Computed values

| Formula | Symmetry | System | Functional | Remark | Result |
|---|---|---|---|---|---|
| monoclinic CaP2O4H4 | C2/c | Cl incorporated on the O sublattice (ClO) (2-fold site), 1 in every 16 substituted | LDA | - | calculated largest E_g near the Fermi energy 2.561 eV; calculated electronic gap between occupied and empty levels 0.709 eV |
| monoclinic Pd16Ta2Ti9 | Cm | near pair | r2SCAN+SOC | doubtful: it includes the strain energy of another functional's geometry | E(pair) − E(isolated defects) -0.410 eV |
| hexagonal LuCsTe2 | P6_3/mmc | - | PBEsol | without LO-TO splitting | highest optical phonon frequency at Γ 154 cm⁻¹ |
| cubic MoTa3C4 | Pm-3m | - | r2SCAN | - | formation energy from the elements -0.5 eV/atom |
| MoGe11N16 | P2/m | - | r2SCAN | - | unit cell dimension a 5.836 Å; lattice constant b 5.854 Å; unit cell dimension c 8.283 Å |
| cubic MnCrVGe | F-43m | neutral Cr-on-vanadium antisite defect (Cr_V), 32 atoms/cell | r2SCAN | doubtful: the run may have ended in a false, metastable or unconverged electronic or spin state | average DOS within approximately ±0.4 eV of the Fermi level 0.557 states/eV per atom; spin polarisation of the electronic states near the Fermi level -67.02 %; total spin magnetic moment of the cell 19 Bohr magnetons; largest local magnetic moment (spin contribution) 1.876 Bohr magnetons |
| Hf4S2Se5Te | Pm | neutral Se vacancy (site 2 of 5), 48-atom cell | PBEsol | doubtful | total spin magnetic moment of the cell 0.000 Bohr magnetons |
| Fe2Pt5Ni3 | P4/mmm | (101) surface, 10.6 Å film | PBEsol | - | surface energy σ 2.4 J m⁻² |
| CdI2-type ZrTe2 | - | Mo incorporated on the Zr sublattice (MoZr), 1 in every 9 substituted | optB88-vdW | doubtful: it includes the strain energy of another functional's geometry | substitution energy E_sub 3.1 eV |
| trigonal Al6IrSi2 | P31m | neutral Ir-on-Al antisite defect (IrAl) (4-fold site), 27 atoms/cell | HISS+SOC | - | average DOS within approximately ±0.4 eV of the Fermi level 0.239 states/eV per atom |
| LaRhPdGa2 | P4/nmm | (100) surface, 8.7 Å film | r2SCAN | - | mean NN distance 2.576 Å; distance between the top and bottom atomic planes of the slab 6.864 Å; separation of the closest pair of atoms 2.422 Å |
| rhombohedral NiIrSi4 | R-3m | Sb incorporated on the Si sublattice (SbSi) (4-fold site), 1 in every 16 substituted | PBEsol | - | substitution energy E_sub 1.7 eV |
| orthorhombic PdBa2O3(001) slab | Immm | 6.6-Å-thick slab | LDA | doubtful: it includes the strain energy of another functional's geometry | surface energy σ 0.6 J m⁻² |
| Co2LiO4 spinel | - | neutral Co-on-Li antisite defect (CoLi), 28 atoms/cell | HSE06 | - | total spin magnetic moment of the cell 6 Bohr magnetons; largest local magnetic moment (spin contribution) 3.069 Bohr magnetons |
| tetragonal Pd2YMg(110) slab | P4/mmm | 4.8-Å-thick slab | r2SCAN | - | surface energy σ 1.0 J m⁻² |
| monoclinic In2Ba6O | P2_1/c | neutral N interstitial defect (N_i), 36 atoms/cell | PBEsol | - | average DOS within approximately ±0.4 eV of the Fermi level 0.910 states/eV per atom |
| orthorhombic W3VN4(100) slab | Imm2 | 5.7-Å-thick slab | PBEsol | - | vacuum work function 4.6 eV |
| hexagonal Ir3Ti(0001) slab | P6_3/mmc | 8.8-Å-thick slab | HISS | - | average DOS within approximately ±0.2 eV of the Fermi level 0.671 states/eV per atom |
| monoclinic Bi2TeSe2 | Cm | - | GFN1-xTB (tight binding) | - | Voigt–Reuss–Hill shear modulus 13.36 GPa; VRH Young's modulus 36.57 GPa; mixing energy relative to Bi2Te3 and Bi2Se3 in the R3m structure -3.898 meV atom⁻¹; Poisson's ratio (Voigt–Reuss–Hill average) 0.369 |
| langasite-type Ba3Ga3Si2NbO14 | - | K incorporated on the Ba sublattice (KBa), 1 in every 6 substituted | r2SCAN | - | total spin magnetic moment of the cell 1 Bohr magnetons; largest local magnetic moment (spin contribution) 0.432 Bohr magnetons |
| PbVAsO6 | P312 | (11-20) surface, 5.0 Å film | LDA | doubtful: it includes the strain energy of another functional's geometry | surface energy σ 0.6 J m⁻² |
| monoclinic CrMo4V8(001) slab | C2/m | 9.1-Å-thick slab | r2SCAN+rVV10 | - | vacuum work function 3.9 eV |
| tetragonal ZnAgAsO4(100) slab | I-4 | 7.5-Å-thick slab | HSE06 | - | calculated bandgap 2.8 eV |
| AgGaO2 | Pna21 | (010) surface, 10.6 Å film | HSE06 | - | surface energy σ 1.1 J m⁻² |